| Formula | Symmetry | System | Method | Remark | Result |
|---|---|---|---|---|---|
| monoclinic AlMgCsP$_{2}$ | C2/m | - | PBEsol | doubtful | directional harmonic mean hole mass ⟨1/m$_{h}$*⟩⁻¹ 1.257 mₑ |
| cubic HgCdBe$_{6}$Te$_{8}$ | F$\bar{4}$3m | - | r2SCAN | - | directional harmonic mean hole mass ⟨1/m$_{h}$*⟩⁻¹ 0.287 mₑ; median photon energy of the optical transitions 5.175 eV |
| trigonal HfAl$_{2}$MgO$_{6}$ | P$\bar{3}$m1 | - | r2SCAN+D3(BJ) | - | directional harmonic mean hole mass ⟨1/m$_{h}$*⟩⁻¹ 1.630 mₑ; median photon energy of the optical transitions 11.15 eV |
| orthorhombic Bi$_{2}$S$_{3}$ | Pccn | biaxial ε$_{∥}$ = +2.4%, (001) plane | PBEsol | doubtful | directional harmonic mean hole mass ⟨1/m$_{h}$*⟩⁻¹ 0.733 mₑ |
| trigonal HfBaSb$_{2}$O$_{8}$ | P$\bar{3}$m1 | - | PBEsol | doubtful | directional harmonic mean hole mass ⟨1/m$_{h}$*⟩⁻¹ 2.673 mₑ |
| Rb2CaMgSb2 | P-4m2 | - | r2SCAN | doubtful | directional harmonic mean hole mass ⟨1/m$_{h}$*⟩⁻¹ 0.888 mₑ |
| C16H12O2Se9 | P-1 | - | vdW-DF3-opt2 | - | directional harmonic mean hole mass ⟨1/m$_{h}$*⟩⁻¹ 1.633 mₑ |
| Y2MnS4 | Fd-3m | +3% uniaxial strain along [001] | rSCAN | - | directional harmonic mean hole mass ⟨1/m$_{h}$*⟩⁻¹ 0.513 mₑ; maximum spin magnetic moment on a single atom 4.377 μB |
| monoclinic Nb$_{2}$PdO$_{6}$ | C2/m | - | r2SCAN | doubtful | directional harmonic mean hole mass ⟨1/m$_{h}$*⟩⁻¹ 2.069 mₑ |
| monoclinic ThK$_{4}$O$_{4}$ | C2/m | - | HSE06 | doubtful | directional harmonic mean hole mass ⟨1/m$_{h}$*⟩⁻¹ 3.302 mₑ |
| hexagonal Te$_{2}$Se | P6$_{3}$mc | +3% axial strain in the [0001] direction | r2SCAN+D3(BJ) | doubtful | directional harmonic mean hole mass ⟨1/m$_{h}$*⟩⁻¹ 0.364 mₑ |
| monoclinic PbTl$_{2}$HgBr$_{4}$ | C2/m | biaxial ε$_{∥}$ = -1%, (100) plane | PBEsol | - | directional harmonic mean hole mass ⟨1/m$_{h}$*⟩⁻¹ 0.426 mₑ; strain energy 0.535 meV/atom; average in-plane stress (σ$_{xx}$ + σ$_{yy}$)/2 (tensile > 0) -0.253 GPa |
| rhombohedral PbRaCl$_{6}$ | R$\bar{3}$ | - | MS1 | - | directional harmonic mean hole mass ⟨1/m$_{h}$*⟩⁻¹ 2.575 mₑ |
| tetragonal HfMnCu$_{2}$S$_{4}$ | I$\bar{4}$2m | biaxial ε$_{∥}$ = -1%, (010) plane | r2SCAN | - | directional harmonic mean hole mass ⟨1/m$_{h}$*⟩⁻¹ 1.416 mₑ; maximum spin magnetic moment on a single atom 4.265 μB; strain energy 1.359 meV/atom; average in-plane stress (σ$_{xx}$ + σ$_{yy}$)/2 (tensile > 0) -1.078 GPa |
| triclinic C$_{18}$H$_{16}$Cl$_{2}$N$_{4}$Pd | P$\bar{1}$ | under 1.5 GPa pressure | r2SCAN | doubtful | directional harmonic mean hole mass ⟨1/m$_{h}$*⟩⁻¹ 5.726 mₑ |
| orthorhombic Ga$_{2}$In$_{3}$P$_{2}$As$_{3}$ | Imm2 | -3.6% biaxial (010) strain at constant perpendicular cell length | PBEsol | - | directional harmonic mean hole mass ⟨1/m$_{h}$*⟩⁻¹ 0.101 mₑ; strain energy 34.48 meV/atom; average in-plane stress (σ$_{xx}$ + σ$_{yy}$)/2 (tensile > 0) -6.574 GPa |